Simulation summary

[hybrid DFT (HSE06)] 4H-SiC (space group P63mc), La on C's site, on the 2b site with 4 Si neighbours at a mean 1.88 Å (remark: a further charge may be stable; not checked against measurements): lowest charge state that is stable = -1 e
[harmonic transition-state theory on RPBE//rev-vdW-DF2] CH3N(CH2)CH3* → CH3N(CH)CH3* + H* on the Al-terminated Al3Ti(110) surface: base-10 logarithm of the forward reaction rate constant in s⁻¹ at 200 °C = 1.7, base-10 logarithm of the forward reaction rate constant in s⁻¹ at 300 °C = 3.7, base-10 logarithm of the forward reaction rate constant in s⁻¹ at 400 °C = 5.1, log10(k_rev/s⁻¹) at 300 °C, per site at unit coverages = 10.0
[DFT (r2SCAN)] amorphous 1:1:4 indium-gallium-zinc oxide, In atom (bonded to 5 O; to 6 O without the defect; 2.60 Å from the defect) at an O vacancy holding two H (charge +2; as one H on metal and a hydroxyl; the missing O was bonded to 1 In and 3 Zn; nearest metals Zn at 1.9 Å, Zn at 2.0 Å, Zn at 2.4 Å, In at 2.6 Å and Ga at 3.1 Å) (remark: not checked against measurements; a learned potential made the glass; without the cell's charged background, about 0.2 eV higher per unit of positive charge; with the core hole its sign may differ): In 1s binding energy shift without final-state effects, relative to the In average in the defect-free film = 0.15 eV, ΔEB(In 1s, initial state) with respect to the same site in the defect-free cell = 0.59 eV
[binary-encounter-Bethe (BEB) theory on Hartree-Fock orbitals with an ωB97M-V threshold] gaseous ZrCpF3, name: (cyclopentadienyl)trifluorozirconium (remark: not checked against measurements; Hartree-Fock's electronic state may differ from DFT's): total ionization cross section at an incident electron energy of 70 eV = 15.2 Å², total ionization cross section at an incident electron energy of 100 eV = 15.5 Å², total ionization cross section at an incident electron energy of 200 eV = 13.3 Å², total ionization cross section at an incident electron energy of 500 eV = 8.28 Å², total ionization cross section at an incident electron energy of 1000 eV = 5.16 Å²